{"compound": "ordered Zr0.2Ti0.8N", "space_group": "#12", "system": "under uniaxial strain of -1% in the [010] direction", "method": "PET-OMat-S (machine-learned potential)", "strain energy per atom [meV per atom]": 1.131, "uniaxial stress σ (positive in tension) [GPa]": -3.612}
{"compound": "InGaAl2Sb4", "space_group": "P-4m2", "system": "+2% uniaxial strain along [110], other dimensions held", "method": "HSE06@PBE", "calculated direct band gap [eV]": 0.741}
{"compound": "strontium calcium fluoride SrCa2F6", "space_group": "#139", "system": "under uniaxial strain of -1.5% in the [100] direction", "method": "HSE06@PBE", "calculated direct band gap [eV]": 9.401}
{"compound": "ordered Si0.5Ge0.5", "space_group": "#156", "system": "under uniaxial strain of +2% in the [0001] direction", "method": "GW (G0W0 from PBE)", "calculated direct band gap [eV]": 1.477}
{"compound": "iridium platinum nickel silicide Ir2PtNiSi4", "space_group": "#6", "system": "-2% (100) biaxial strain", "method": "DFT (PBEsol)", "V/N [Å³ per atom]": 13.5}
{"compound": "hafnium niobium selenide HfNb3Se8", "space_group": "#65", "method": "LAK", "density of electronic states g(E) within roughly 0.4 eV on either side of the Fermi level [states/eV per atom]": 0.519}
{"compound": "cadmium mercury zinc selenide Cd2HgZnSe4", "space_group": "#156", "method": "Stillinger-Weber (force field)", "remark": "without LO-TO splitting", "highest phonon wavenumber at q = 0 (without LO–TO splitting) [cm⁻¹]": 312}
{"compound": "ordered Al0.5In0.5N", "space_group": "#166", "method": "DFT (LDA)", "remark": "without LO-TO splitting", "highest phonon wavenumber at q = 0 (without LO–TO splitting) [cm⁻¹]": 618}
{"compound": "Bi2InSbTe6", "system": "2D sheet", "method": "PBEsol+D3(BJ)", "calculated bandgap energy [eV]": 0.30}
{"compound": "SrZr3O6", "space_group": "P4/mmm", "method": "DFT (r2SCAN)", "remark": "doubtful: it includes the strain energy of another functional's geometry", "E_form [eV per atom]": -2.99}
{"compound": "NiCu3", "space_group": "Pmmm", "system": "-1.2% biaxial strain in the (001) plane", "method": "DFT (PBE)", "remark": "doubtful", "density of electronic states g(E) within roughly 0.2 eV on either side of the Fermi level [states/eV per atom]": 0.513}
{"compound": "cadmium zinc sulfide CdZn2S3", "space_group": "#186", "method": "DFT (r2SCAN)", "C33 [GPa]": 137.2, "C44 [GPa]": 21.71}